DFT results

B1 Ga1 P2 in P-4m2, on the lattice of InBP2
functional: MACE-MPA-0 (machine-learned potential)
GH: 35.68 GPa
modulus of elasticity (Hill average): 85.82 GPa
elastic stiffness constant C11: 111.3 GPa
elastic stiffness constant C12: 9.87 GPa
elastic stiffness constant C13: 27.64 GPa
elastic stiffness constant C33: 81.19 GPa

In3 P1 Sb2 in I-4m2
functional: MACE-MPA-0 (machine-learned potential)
GH: 18.83 GPa
modulus of elasticity (Hill average): 49.83 GPa
elastic stiffness constant C11: 78.97 GPa
elastic stiffness constant C12: 24.61 GPa
elastic stiffness constant C13: 39.08 GPa
elastic stiffness constant C33: 60.32 GPa